Simulation summary

Formula  Space group  Method  Result
CsTlAlF₅  P-6m2  r2SCAN  volume 19.1 A^3/atom
Ga2(SO4)F4  I222  r²SCAN0  formation enthalpy -2.25 eV atom⁻¹
PdSO4  C2/c  r2SCAN  ρ 3.95 g cm⁻³; E_coh per atom 4.13 eV atom⁻¹
LuHf₂B₆  P6/mmm  r2SCAN  total magnetic moment per atom 0.00 μB per atom